Calculated properties

1. the reaction SiI2(CH3)2* → SiI2CH3* + CH3* on Cu(111): harmonic transition-state theory on RPBE//rev-vdW-DF2 (remark: the path may rise further; only an estimate, as no saddle converged; further bonds break past the saddle) log10 of the reaction probability per collision from the gas (300 °C) -20.4
2. monoclinic HfO2 in P21/c, Ta on Hf's site next to interstitial N, charge -3, spin 1/2, about C1 symmetry, nucleus: Hf with 7 O at 2.04 to 2.65 Å and 1 N at 2.14 Å, 3.02 Å from the atom with the most spin: HSE net spin on the atom (in its Voronoi cell) 0.037 electrons, net d spin on the atom (in its PAW sphere) 0.032 electrons
3. an extra Sb atom in amorphous Cu50Zr50, relaxed from the largest voids, mean over sites: PBEsol on r²SCAN geometries (remark: not checked against measurements; a learned potential made the glass; other atoms move most in some hops) solution energy at the easiest hop's saddle (against bulk Sb) 0.30 eV
4. non-crystalline In–Ga–Zn oxide with [In]:[Ga]:[Zn] = 2:3:1, O atom (bonded to 2 In and 1 Ga at 1.81 to 2.18 Å), pristine, quenched model 7: LAK on r²SCAN geometries (remark: such values missed their lab check; a learned potential made the glass) quadrupole coupling C_Q of ¹⁷O 4.20 MHz
5. monoclinic As2Se3 in P21/c, Au_i: r²SCAN+rVV10 (remark: the spin is unsure; a lower state may be missing) unpaired electrons (charge +3) 0.0, unpaired electrons (charge +2) 1, unpaired electrons (charge +1) 0.0, unpaired electrons (charge -1) 0.0, local moment on the Au atom (charge +2, in its PAW sphere) 0.20 μB
6. Ni2Si in Pnma, vacancy-mediated migration of Y, Ni-substitutional, in a pair with V_Ni, axes chosen so that c > a > b: r²SCAN (remark: this method missed its lab check; an upper bound) activation energy of diffusion at a fixed vacancy concentration 1.08 eV
7. RuAl in Pm-3m, Cd migration by the vacancy mechanism, on Al's site, paired with a vacancy of Al: optB86b-vdW on r²SCAN geometries (remark: not checked against measurements; a structure wasn't relaxed in its final electronic state; the vacancy wasn't relaxed in its final electronic state; in the lowest pair an atom of Ru has filled the Al vacancy and left its own site empty) solute-vacancy binding energy (positive if they attract) 0.54 eV
8. Pd2Si in P-62m, freestanding 1.24-nm-diameter nanowire oriented along the [0001] direction, 30 atoms/cell, cell formula Pd20Si10: RPBE on rescaled r²SCAN geometries (remark: not checked against measurements) excess energy over the bulk crystal (0 K) 0.398 eV/atom, excess energy per nominal surface area (0 K) 1.36 J/m²